Simulation summary

Ca₂AuAs₂ (P6̄m2), neutral calcium vacancy by r2SCAN => net moment change per monovacancy (ΔM_vac) -4.67 Bohr magnetons
Bi₄MgS₇ (C2/m), neutral bismuth vacancy by r²SCAN+rVV10 => net moment change per monovacancy (ΔM_vac) 1 Bohr magnetons
Y₂Ge₂O₇ (C2/m), neutral oxygen vacancy by r2SCAN => net moment change per monovacancy (ΔM_vac) 0.00 Bohr magnetons
Ag2HgGeTeSe3 (Cm), neutral Ag vacancy by r²SCAN+rVV10 => net moment change per monovacancy (ΔM_vac) 0.00 Bohr magnetons